We ran r²SCAN+rVV10 on the etch step *CoBr + *Br → CoBr2(g) (the Co is an adatom, and takes Br from the terrace) on Br-covered Co(0001) (4.8 Br atoms per nm² on the terrace) (0.84 nm² cell) and found that its cobalt-bromine distance in the transition-state geometry, for the bond that forms is 2.94 angstrom, its Co-Br interatomic distance at the saddle point, shorter of two bonds the reaction breaks is 2.50 angstrom, its Co-Br interatomic distance at the saddle point, longer of two bonds the reaction breaks is 2.52 angstrom and its lower bound on the imaginary frequency of the transition state is 34 cm⁻¹.